We ran DFT-HSE06 on the (001) surface of Ba5Sb4 (space group Cmce) (18.0 Å film) and found that its electron affinity is 1.62 eV.
When the (11-20) surface of trigonal HgSnS (space group P3m1, no. 156) (film thickness 5.9 Å) is calculated with DFT-HSE06, the electron affinity is 3.27 eV.
We ran DFT-r2SCAN on the (0 1 0) surface of orthorhombic MgZnTe₂ (space group Pna2₁, no. 33) (film thickness 17.7 Å) and found that its electron affinity is 3.07 eV.
We ran DFT-HSE06 on the (1 1 0) surface of orthorhombic AgInHfS₃ (space group Cmcm, no. 63) (film thickness 7.0 Å) and found that its electron affinity is 3.88 eV.
When an isolated sheet of monoclinic NbTeSeI₂ (space group C2/m, no. 12) (2-layer) is calculated with TASK, the electron affinity is 3.53 eV.
We ran SCAN+rVV10 on the (11-20) surface of trigonal CsCaSbBr₆ (space group P312, no. 149) (film thickness 14.7 Å) and found that its electron affinity is 3.45 eV.
When the (1 1 0) surface of tetragonal Ca₃SnSe₄ (space group P4/mmm, no. 123) (film thickness 11.8 Å) is calculated with HSE03, the electron affinity is 2.54 eV.
When the (1 0 0) surface of orthorhombic MgZnO₂ (space group Pmmn, no. 59) (film thickness 4.5 Å) is calculated with DFT-HSE06, the electron affinity is 4.08 eV.